Computed values

compound  symmetry  system  functional  remark  result  experimental value
InGaTe2  -  Cd dopant on a Ga site (CdGa) in a sheet, 1 of 9 replaced  PBEsol+D3  doubtful: a missing or small moment may come from starting with too little spin, or none  net spin magnetization integrated over the cell 0.000 μ_B; max. atomic spin moment m_s 0.000 μ_B  -
Sb4S3Se3  Pm  sheet, 1-layer-thick film  DFT (LDA)  -  E_f -0.17 eV/atom  -
PbSnO2  P4mm  sheet, 1-layer-thick film  DFT (LDA)  -  cleavage energy E_cl 0.50 J/m2  -
Ni2GeSi  Pmn21  (100) facet, 10.2-Å-thick slab  DFT-PBEsol  doubtful: it includes the strain energy of another functional's geometry  γ_surf 1.87 J/m2  -
β-Si3N4  -  (0001) facet, 5.8-Å-thick slab  DFT (r2SCAN)  doubtful: it includes the strain energy of another functional's geometry  γ_surf 2.92 J/m2  Si3N4 (phase not stated): mean surface energy = 1.8 J/m² (clean powder)
AgCuNiSn  F-43m  (110) facet, 4.4-Å-thick slab  DFT (r2SCAN)  -  DOS near E_F (about ±0.2 eV) 0.577 states/eV per atom  -
YAgTe2  P-421m  (100) facet, 6.9-Å-thick slab  DFT-PBE  -  valence band maximum below the vacuum level 5.30 eV  -
TiVGe4  F222  neutral antisite Ti on the vanadium sublattice (Ti_V), vs. pure elements, 36 atoms/cell  PET-OMat-S (machine-learned potential)  -  defect formation energy -0.79 eV  -